Crystal	Space group	Method	Mean atomic volume [Å3/atom]
PtPdTa6	Pm-3	SevenNet-0 (machine-learned potential)	18
CuHf6Te2	P-62m	DFT-HSE06	21